La2Ru2CGe2 (C2/m), Y substituting for La, 1 in 8 by r²SCAN+SOC => electronic DOS in a window of about ±0.4 eV centered on the Fermi energy 0.473 states/eV per atom
TiTa₂NiSi₄ (Pmm2) by N12 => electronic DOS in a window of about ±0.4 eV centered on the Fermi energy 0.615 states/eV per atom
γ′-Pt₃Al, Cr_Al, substituted fraction x = 1/8 by OFR2 => electronic DOS in a window of about ±0.4 eV centered on the Fermi energy 0.684 states/eV per atom, near-EF spin polarization 15.03 %, M_tot per cell 2.84 μ_B, maximum atom-resolved spin moment 2.824 μ_B
ScNi₉In₂ (C2/m) by vdW-DF-cx => electronic DOS in a window of about ±0.4 eV centered on the Fermi energy 1.209 states/eV per atom, near-EF spin polarization -9.58 %, maximum atom-resolved spin moment 0.151 μ_B
Hf₃ZrSe₆Te₂ (P2/m), Hᵢ×, periodic cell with 24 atoms by HSE06+D3(BJ) => electronic DOS in a window of about ±0.4 eV centered on the Fermi energy 0.132 states/eV per atom
Mg4Rh3Ni (R-3m), Zn substituting for Mg (next to 3 Ni and 5 Rh), 1 in 16 by PBEsol => electronic DOS in a window of about ±0.4 eV centered on the Fermi energy 0.630 states/eV per atom
NbWMo2Te8 (Pm), Sb substituting for Te (site 7 of 8), 1 in 32 by HSE06+D3(BJ) => electronic DOS in a window of about ±0.4 eV centered on the Fermi energy 0.240 states/eV per atom
CuGe (P6₃/mmc), V_Ge×, periodic cell with 32 atoms by HSE06 => electronic DOS in a window of about ±0.4 eV centered on the Fermi energy 0.271 states/eV per atom
W₃VS₄Se₄ (Cm), S_Se× (site 4 of 4), periodic cell with 24 atoms by r²SCAN+D3(BJ) => electronic DOS in a window of about ±0.4 eV centered on the Fermi energy 0.279 states/eV per atom
BaCu₃S₃ (Pm3̄n) by MVS => electronic DOS in a window of about ±0.4 eV centered on the Fermi energy 0.326 states/eV per atom
Y₂Rh₃PdIn₂ (P3m1), Y_In× (next to 6 Rh), periodic cell with 32 atoms by optB86b-vdW => electronic DOS in a window of about ±0.4 eV centered on the Fermi energy 0.627 states/eV per atom
Ti₂SiN (P6₃/mmc), N_Si×, periodic cell with 32 atoms by HISS => electronic DOS in a window of about ±0.4 eV centered on the Fermi energy 0.312 states/eV per atom
Zn₂Ga₃Al₆ (R3̄m), Ga_Zn×, periodic cell with 44 atoms by PBEsol => electronic DOS in a window of about ±0.4 eV centered on the Fermi energy 0.369 states/eV per atom
Hf₂Ta₃NbC₆ (P1̄), Cᵢ×, periodic cell with 24 atoms by HSE03 => electronic DOS in a window of about ±0.4 eV centered on the Fermi energy 0.249 states/eV per atom
BaMn₂As₂O (P4/mmm), Hᵢ×, periodic cell with 24 atoms by r2SCAN => electronic DOS in a window of about ±0.4 eV centered on the Fermi energy 0.374 states/eV per atom, near-EF spin polarization 4.75 %, M_tot per cell 0.708 μ_B, maximum atom-resolved spin moment 3.757 μ_B
Mg₇In (C2/m), V_In×, periodic cell with 32 atoms by mBEEF => electronic DOS in a window of about ±0.4 eV centered on the Fermi energy 0.427 states/eV per atom
IrO₂ (P4₂/mnm), Ti_Ir, substituted fraction x = 1/8 by PBEsol => electronic DOS in a window of about ±0.4 eV centered on the Fermi energy 0.420 states/eV per atom
RuFeSi (Cmcm), Co_Fe, 25% Co doping by WC => electronic DOS in a window of about ±0.4 eV centered on the Fermi energy 0.865 states/eV per atom, near-EF spin polarization -25.27 %, M_tot per cell 8.043 μ_B, maximum atom-resolved spin moment 2.108 μ_B
Ca₂MgPt₄Al₃ (P4̄m2), V_Ca×, periodic cell with 40 atoms by BEEF-vdW => electronic DOS in a window of about ±0.4 eV centered on the Fermi energy 0.399 states/eV per atom
BaFeRhP₂ (I4̄m2) by PBEsol => electronic DOS in a window of about ±0.4 eV centered on the Fermi energy 0.504 states/eV per atom
Ta₄Ir₅Zn (P4/mmm), V_Zn×, periodic cell with 40 atoms by r2SCAN => electronic DOS in a window of about ±0.4 eV centered on the Fermi energy 0.725 states/eV per atom
Ga₃AlP₂Sb₂ (P3m1), P_Al×, periodic cell with 32 atoms by HSEsol => electronic DOS in a window of about ±0.4 eV centered on the Fermi energy 0.151 states/eV per atom
Ni₅GeAs (P4/mmm), Asᵢ×, periodic cell with 28 atoms by MS-PBEl => electronic DOS in a window of about ±0.4 eV centered on the Fermi energy 0.636 states/eV per atom
PdAl₂ (Pnma), Li_Pd, substituted fraction x = 1/8 by TM => electronic DOS in a window of about ±0.4 eV centered on the Fermi energy 0.254 states/eV per atom
NbW₂MoSe₈ (Cm), Nb_W× (site 2 of 2), periodic cell with 24 atoms by r²SCAN+SOC => electronic DOS in a window of about ±0.4 eV centered on the Fermi energy 0.408 states/eV per atom
Ti₂VCN₂ (I4/mmm), Vac_C×, periodic cell with 30 atoms by r²SCAN+rVV10 => electronic DOS in a window of about ±0.4 eV centered on the Fermi energy 0.427 states/eV per atom
CaPt3Cu2 (P6/mmm), neutral Ca interstitial, 36-atom cell by r2SCAN => electronic DOS in a window of about ±0.4 eV centered on the Fermi energy 0.503 states/eV per atom
SnGe₂ (C2/m) by rMS-RPBEl => electronic DOS in a window of about ±0.4 eV centered on the Fermi energy 0.073 states/eV per atom
Sr₃InO (Pmma), V_Sr× (9-fold site), periodic cell with 30 atoms by SOGGA => electronic DOS in a window of about ±0.4 eV centered on the Fermi energy 0.543 states/eV per atom
V₆RuPd (Pm3̄), Vac_Pd×, periodic cell with 32 atoms by WC => electronic DOS in a window of about ±0.4 eV centered on the Fermi energy 1.081 states/eV per atom
CoPt₂ (P6̄2m), Au_Pt (12-fold site), substituted fraction x = 1/18 by HSE06 => electronic DOS in a window of about ±0.4 eV centered on the Fermi energy 0.319 states/eV per atom, near-EF spin polarization -20.37 %, M_tot per cell 25.6 μ_B, maximum atom-resolved spin moment 2.539 μ_B
LaGaAl₃ (I4mm), V_Al× (4-fold site), periodic cell with 45 atoms by r²SCAN+D4 => electronic DOS in a window of about ±0.4 eV centered on the Fermi energy 0.444 states/eV per atom